DFT results

Fe2P-type BaI2 / r2SCAN+rVV10 and r2SCAN / αe: 3.65 / polaron binding energy for electrons: 49 meV / polaron mass for electrons: 1.2 mₑ / average LO phonon energy: 13 meV
triclinic Mg2B2O5 / r2SCAN meta-GGA / αe: 2.04 / polaron binding energy for electrons: 179 meV / polaron mass for electrons: 0.72 mₑ / Fröhlich electron-phonon coupling parameter for holes: 6.73 / average LO phonon energy: 85 meV
CsInP2O7 in P21/c, no. 14 / r2SCAN meta-GGA / αe: 3.05 / polaron binding energy for electrons: 148 meV / polaron mass for electrons: 0.95 mₑ / Fröhlich electron-phonon coupling parameter for holes: 9.30 / average LO phonon energy: 46 meV
CuGaCl4 in P-42c, no. 112 / r2SCAN meta-GGA / αe: 2.15 / polaron binding energy for electrons: 48 meV / polaron mass for electrons: 0.76 mₑ / Fröhlich electron-phonon coupling parameter for holes: 6.18 / average LO phonon energy: 22 meV